DFT results

HSE gives a V_O centre in the near-interface region of the SiO2/4H-SiC(1-100) system (site in the amorphous SiO2 film, 4.4 Å off interface 1, CN = 2 (Si)) (remark: one site in one model) a M_tot (spin) for charge state 0 of 0.00 μ_B and a d_min(Si–Si) across the vacancy, q = 0 of 2.44 angstrom.

HSE predicts that an O vacancy with added H and F near the interface of monoclinic HfO2(001) on amorphous SiO2 (distance to interface 1 = 0.7 Å, in m-HfO2) (remark: one site in one model) has a M_tot (spin) for charge state +2 of 0.00 μ_B.

HSE06+D3(BJ) gives interstitial H near the interface of amorphous SiO2 on monolayer MoS2 (0.4 Å into the monolayer MoS2 from interface 2, bonded to 1 O at charge +1, bonded to 1 S at charge -1) (remark: one site in one model) a M_tot (spin) for charge state +1 of 0.00 μ_B, a distance from the H atom to its nearest bonded neighbor, O, in the +1 charge state of 1.003 angstrom and an IAO charge of the H atom, charge state +1 of 0.39 e.

HSE predicts that a regular Si atom (as a self-trapping site) near the interface of HfO2/SiO2 on Si(001) (2.5 Å into amorphous SiO2 from interface 4, the lower (001) face of Si against SiO2, site bonded to 4 O) (remark: one site in one model) has a M_tot (spin) for charge state 0 of 0.00 μ_B.

HSE predicts that C substituting for O, with H added, near the a-HfO2/a-InGaZnO4 interface (3.1 Å into the a-InGaZnO4 from interface 1) (remark: one site in one model; the passivant doesn't stay bonded at the defect; its depth differs with its charge) has a M_tot (spin) for charge state +3 of 0.00 μ_B.

HSE gives an In vacancy near the interface of Al2O3 on cation-terminated In0.5Ga0.5As(001) (0.3 Å into the In0.5Ga0.5As from interface 2, the lower cation-terminated (001) face of In0.5Ga0.5As against Al2O3, at a site bonded to 2 As + 3 O) (remark: one site in one model) a M_tot (spin) for charge state -3 of 0.00 μ_B and a d_min(O–O) across the vacancy, q = -3 of 3.01 angstrom.

HSE predicts that an O vacancy with added Se near the interface of amorphous SiO2 on amorphous InGaZnO4 (1.3 Å into the amorphous InGaZnO4 from interface 1) (remark: one site in one model) has a M_tot (spin) for charge state 0 of 0.00 μ_B, a distance from the Se atom to its nearest bonded neighbor, Ga, in the 0 charge state of 2.476 angstrom and an IAO charge of the Se atom, charge state 0 of -0.40 e.

HSE06-D3(BJ) on r2SCAN+rVV10 geometries gives one N atom on free-standing graphene with a six-atom hole (one ring) whose 6 rim atoms are replaced by O (where it lands) (remark: bonds of the sheet break open) a total magnetic moment of 1 μ_B.

HSE gives a C DB (3 Si back-bonds) with B on the C site, Al2O3/4H-SiC(0001) near-interface (depth 1.1 Å in the 4H-SiC, Al2O3 on C-face (000-1), interface 2) (remark: one site in one model) a M_tot (spin) for charge state 0 of 0.00 μ_B, a distance from the B atom to its nearest bonded neighbor, Si, in the 0 charge state of 1.920 angstrom and an IAO charge of the B atom, charge state 0 of -0.57 e.